compound	case	functional	remark	result
Fm-3m NbN(100) on P-4m2 AlInP2(100) [zincblende (110)]	-	r2SCAN+rVV10 with HSE06 band edges	this method failed a lab check: a barrier's change between two metals on one substrate	electron barrier 0.91 eV; hole barrier 1.28 eV
IrO2(100) [P4_2/mnm] contact to HfO2(111) [Fm-3m]	-	r2SCAN+rVV10 with HSE06 band edges	this method failed a lab check: a barrier's change between two metals on one substrate	electron barrier 3.04 eV; hole barrier 2.39 eV
NbP(001) [I4_1md] grown on LaOS(111) [Cmce]	-	r2SCAN+rVV10	-	shortest distance across 1.88 Å; interface dipole 1.92 eV
P4/mmm TiAlN2(110) [rock salt (100)] on R-3m KDyS2(10-14)	-	r2SCAN+rVV10	-	shortest distance across 2.39 Å; interface dipole 0.09 eV
Al3Cd/amorphous HfO2	-	r²SCAN	a learned potential made the glass; this method failed a lab check: effective work function on HfO₂	effective work function 3.458 eV
ZrSi2/Si(001) interface, with segregated Ti	-	r2SCAN with HSE06 band edges	this method failed its lab check	electron barrier 0.34 eV; hole barrier 0.78 eV
Zr3GeO8(101) [I-42m] grown on Al(111) [Fm-3m], which rearranged	-	r2SCAN+rVV10	an idealized interface; this method failed its lab check	inverse interface capacitance with frozen ions -1.2 m²/F; added equivalent oxide thickness with frozen ions -0.4 Å
Pm-3m LaPd3(110) on P21/m TiS3(001)	-	r2SCAN+rVV10	this method failed a lab check: work of separation	work of separation 1.75 J/m²
Pnma GeSe(100) on P42/mnm SnO2(101)	-	r2SCAN+rVV10	-	work of separation 0.72 J/m²; shortest distance across 1.95 Å; interface dipole -0.94 eV
B_Si substitutional impurity at the CoSi2(110)∥Si(110) interface	1.59×10¹⁴ per cm²	r²SCAN	another sort of site lies lower; the contact is strongly strained; an idealized interface; this method failed its lab check	energy relative to the main interface site (in place of Si, in the interior of Si) 0.59 eV; energy relative to the main interface site (in place of Si, in the fifth atomic layer of Si) 0.44 eV; energy relative to the main interface site (in place of Si, in the third atomic layer of Si) 0.20 eV; energy relative to the main interface site (in place of Si, in the second atomic layer of Si) 0.00 eV; energy relative to the main interface site (in place of Si, in the first atomic layer of Si) 0.14 eV; energy relative to the main interface site (in place of Si, in the interior of CoSi2) 1.44 eV
amorphous Hf0.9Y0.1O1.19N0.51–4H-SiC interface	-	r2SCAN with hybrid band edges	a learned potential made the glass	hole barrier 1.102 eV
IrO2(110) [P4_2/mnm] contact to In2Si2O7(010) [C2/m]	-	r2SCAN+rVV10 with HSE06 band edges	this method failed a lab check: a barrier's change between two metals on one substrate	electron barrier 2.55 eV; hole barrier 2.23 eV
Tl(0001)/thortveitite-type Y2Si2O7(111) interface	-	r2SCAN+rVV10	this method failed a lab check: a work of adhesion's change between two substrates	work of separation 0.48 J/m²; work of adhesion (at most twice the metal's surface energy) 0.48 J/m²; contact angle 89 degrees
ZrNi3/Ga2AsP(110) interface	-	r²SCAN	-	interface energy 0.64 J/m²
MoP(10-11) [P-6m2] grown on Cu2HgSiSe4(110) [Pmn2_1]	-	r2SCAN+rVV10	-	shortest distance across 2.25 Å; interface dipole -0.10 eV
Pd13Te3(100) [Fd-3m] grown on TiO2(100) [P4_2/mnm]	-	r2SCAN+rVV10	-	shortest distance across 2.16 Å; interface dipole -0.76 eV